Calculated properties

According to HLE17, Cu2GeS3 (Imm2) (+4.5% biaxial strain in the (100) plane, other dimensions held) has a density of states within about 0.2 eV of the Fermi energy of 0.046 states/eV per atom.